Calculated properties

| formula | space group | system | theory | result |
|---|---|---|---|---|
| Ni2Co3Fe3 | Pmmm | - | vdW-DF-cx | DOS within ~0.2 eV of EF 1.001 states/eV per atom; spin polarization near EF -43.70 %; maximum local spin moment 2.562 Bohr magnetons |
| Bi2SbTe3 | P3m1 | uniaxially strained by +2.4% along [1-100], zero transverse strain | PBE+D3(BJ) | strain energy 4.502 meV/atom; applied uniaxial stress (σ > 0 for tension) 1.789 GPa |
| SnHfO4 | P4/mmm | - | DFT-PBEsol | CBM effective mass 0.22 m_e |
| Mn3Co3Ni2N2 | P4mm | - | PET-OMat-S (machine-learned potential) | bulk modulus K 144 GPa |